Simulation summary

monoclinic HfO2 (P21/c), point defect Ag_i, lowest-energy configuration for each charge state | DD-r²SCAN (remark: not checked against measurements) | relaxation volume (charge +1, Fermi level at the valence band top) 11.3 Å³ | relaxation volume (charge +1, Fermi level at the conduction band bottom) 12.5 Å³ | slope of the formation energy with tensile biaxial strain in the (001) plane (charge +1, Fermi level at the valence band top) -169 meV/% | slope of the formation energy with tensile strain under uniaxial stress along [100] (charge +1, Fermi level at the valence band top) -51 meV/%